First-principles data

r2SCAN predicts that La6RuPdPt2 (space group R3) has a hyperbolic bandwidth of 0.00 eV and an average interband ε₂ between 800 and 2500 nm of 36. r2SCAN+rVV10 predicts that UY2K2Te6 (space group C2/m, #12) has a tellurium 5s occupation number per atom of 1.7, a VBM-referenced center of mass of the occupied Te 5s partial DOS of -10.18 eV, a tellurium 5p occupation number per atom of 4.7 and a VBM-referenced center of mass of the occupied Te 5p partial DOS of -1.76 eV. r2SCAN+rVV10 gives Mn3LiSe2S4 (space group P-3m1, #164) a formation energy of -0.9 eV per atom. r2SCAN predicts that AuSc3C (space group I4/mcm, #140) has a N(EF) with SOC of 0.88 per eV per atom. r2SCAN predicts that Sr3Ir4Ga2 (space group C2/m) has an unscreened plasma frequency of 2.24 eV, a r.m.s. Fermi speed of 3.51 ×10⁵ m/s, an interconnect figure of merit ρλ of 39.2 ×10⁻¹⁶ Ω m², a minimum plasma energy ħω_p of 1.30 eV, a maximum plasma frequency of 2.78 eV and a ρλ product along the best axis of 26.1 ×10⁻¹⁶ Ω m². r2SCAN gives manganese aluminum (MnAl) (space group Pnma, #62) a L* (CIELAB colour) of 75, an a* value of 3, a CIELAB b* of 0.00 and a metric chroma C*ab of 3. r2SCAN+rVV10 predicts that indium monoselenide (InSe) (space group Pmmn, #59) has a formation energy of -0.6 eV per atom. Experiment gives InSe (phase not stated) a formation enthalpy of -28 kcal/mol (298 K). r2SCAN gives LaInP2O8 (space group P-3, #147) an average Bader volume per La atom of 18.4 Å³, an average Bader volume per In atom of 11.6 Å³, an average Bader volume per P atom of 2.7 Å³ and an average Bader volume per O atom of 15.1 Å³. r2SCAN predicts that Mg3RhCu2In3 (space group P-62m) has an average Mg Bader charge of 1.55 e, an average Rh Bader charge of -2.22 e, an average Cu Bader charge of -0.71 e and an average In Bader charge of -0.34 e. r2SCAN+rVV10 predicts that Ba6Te3SeS2 (space group C2/m, #12) has an electron effective mass at 4° from the normal to the ab plane of 0.43 m_e and a me* perpendicular to that axis of 0.41 m_e. r2SCAN predicts that plutonium sesquicarbide (Pu2C3) (space group I-43d, #220) has a reflectivity (450 nm) of 39 %, a reflectivity (550 nm) of 43 %, a reflectivity (633 nm) of 48 % and a reflectivity (650 nm) of 48 %. r2SCAN gives ordered Na0.5Li0.5YF4 (space group Cmcm, #63) a CBM effective mass of 0.67 m_e.